When the point defect Cr_Si in zirconium disilicide (ZrSi2) in No. 63 (most stable of the symmetry-inequivalent sites) is calculated with RPBE on r2SCAN geometries (remark: not checked against measurements), the dissolution energy of Cr with elemental bulk Cr and Si as reference states is 1.35 eV.
When the point defect P_i in iridium oxide (IrO2) in No. 136 (lowest-energy site, P coordinated by 3 O, host Ir atoms relaxed off their lattice sites, P supplied by PH3 releasing H2) is calculated with r2SCAN+rVV10 on rescaled r2SCAN geometries (remark: not checked against measurements), the heat of solution without zero-point correction is 1.60 eV and the dissolution energy with r2SCAN zero-point correction is 1.48 eV.
When an extra Pt atom in hydrogenated amorphous silicon nitride (SiN:H) with 20% H (charge +3, Fermi level at mid-gap, mean over cells' lowest sites) is calculated with r2SCAN (remark: not checked against measurements; the glass is a bond-switching model; charge or spin leaves the guest in some cells; the guest binds to a flaw of the glass in some cells), the incorporation energy with respect to bulk Pt is 6.34 eV and the E_sol (ref. free Pt atom) is 0.67 eV.
When the point defect Al_i in trimolybdenum silicide (Mo3Si) in No. 223 is calculated with PBEsol on r2SCAN geometries (remark: not checked against measurements; it pushes an atom of Si off its site), the E_sol(Al) vs. bulk Al is 6.04 eV.
When the point defect Sc_Nb in diniobium nitride (Nb2N) in No. 162 (chemical-potential range limited by precipitation of the pure elements or by vacancies forming spontaneously, without other compounds as competing phases) is calculated with RPBE on r2SCAN geometries (remark: not checked against measurements), the heat of solution of bulk scandium at the Nb-rich limit is -0.59 eV and the heat of solution of bulk scandium at the N-rich limit is -1.80 eV.
When the point defect Mn_Zr in zirconium diboride (ZrB2) in No. 191 (chemical-potential range limited by precipitation of the pure elements or by vacancies forming spontaneously, without other compounds as competing phases) is calculated with RPBE on r2SCAN geometries (remark: not checked against measurements; may not be converged with the cell's size), the heat of solution of bulk manganese at the Zr-rich limit is 3.17 eV and the heat of solution of bulk manganese at the B-rich limit is 0.19 eV.
We ran HSE06 on r2SCAN geometries on an extra Ni atom in amorphous Y2O3 (charge +3, Fermi level at mid-gap, mean over cells' lowest sites) (remark: not checked against measurements; a learned potential made the glass; the glass settled further in some cells) and found that its E_sol (ref. free Ni atom) is -1.16 eV.
We ran r2SCAN+rVV10 on r2SCAN geometries on an extra Ga atom in amorphous SiO2 of low density (charge +1, Fermi level at mid-gap, mean over cells' lowest sites) (remark: not checked against measurements; the glass is a bond-switching model) and found that its incorporation energy with respect to bulk Ga is 1.05 eV and its E_sol (ref. free Ga atom) is -1.98 eV.
We ran r2SCAN on the point defect Pt_Nb in niobium diboride (NbB2) in No. 191 (remark: not checked against measurements; the ideal crystal is unstable in this method) and found that its dissolution energy of Pt with elemental bulk Pt and Nb as reference states is 3.78 eV.
We ran r2SCAN on the point defect Cr_i in zirconium carbide (ZrC) in No. 225 (remark: not checked against measurements) and found that its E_sol(Cr) vs. bulk Cr is 6.13 eV.
When the point defect Mg_Si in dinickel silicide (Ni2Si) in No. 62 (chemical-potential range limited by precipitation of the pure elements or by vacancies forming spontaneously, without other compounds as competing phases) is calculated with optB86b-vdW on r2SCAN geometries (remark: not checked against measurements), the heat of solution of bulk magnesium at the Ni-rich limit is -0.61 eV and the heat of solution of bulk magnesium at the Si-rich limit is 1.00 eV.
When the V_C–O complex in titanium carbide (TiC) in No. 225 (O neighboring 6 Ti, incl. C vacancy formation, μ_O from O2(g), μ_C from pure C) is calculated with r2SCAN+rVV10 on rescaled r2SCAN geometries (remark: not checked against measurements), the heat of solution without zero-point correction is -4.60 eV and the dissolution energy with r2SCAN zero-point correction is -4.58 eV.